Simulation summary

When ruthenium [Fm-3m] (stretched along [111] with all other stress components relaxed to a constant 4 GPa hydrostatic pressure, stress and strain in excess of their hydrostatic values) is calculated with r2SCAN meta-GGA, the length of the most stretched Ru–Ru bond at 0% tensile strain is 2.666 Å, the length of the most stretched Ru–Ru bond at 1% tensile strain is 2.682 Å and the length of the most stretched Ru–Ru bond at 2.5% tensile strain is 2.706 Å.